Computed values

compound	symmetry	system	theory	remark	result
SrVO3	P21/m, No. 11	-	HSE06 hybrid DFT	doubtful	calculated width of the largest electronic gap close to E_F 2.509 eV
M-YTaO4	C2/c	Te substituting for Ta, 1 in 4	r2SCAN meta-GGA	-	net spin magnetic moment per cell 1 μ_B; largest atomic spin magnetic moment 0.186 μ_B
Ba2Ca2Cd2AsPBi2	Cm	-	SevenNet-0 (machine-learned potential)	-	transverse acoustic velocity v_T in polycrystalline form 1.117 km/s; Debye temperature (elastic) 118.3 K
NbWMo2	Immm, No. 71	(100) surface plane, 9.5 Å thick layer	r2SCAN meta-GGA	-	E_surf 3.66 J m⁻²
Ca2SnO4	Imma	Pb substituting for Sn, 1 in 4	HSE06 hybrid DFT	-	cell length a 6.539 Å; lattice constant b 6.675 Å; lattice constant c 9.502 Å; avg. dopant–NN distance (6 neighbors) 2.195 Å; change in cell volume per atom 1.449 %
H2NiSeO5	C2/c	neutral O vacancy (next to 2 H), 36-atom cell	r2SCAN meta-GGA	-	mean outward relaxation of the nearest neighbours around the defect -0.690 Å; greatest distance moved by any host atom 0.725 Å
RbGdO2	R-3m, No. 166	(11-20) surface plane, 3.5 Å thick layer	HSE06 hybrid DFT	-	electron affinity χ 1.10 eV
Hf2Ru	P4/mmm, No. 123	(101) surface plane, 12.3 Å thick layer	r2SCAN meta-GGA	-	E_vac − E_F 3.82 eV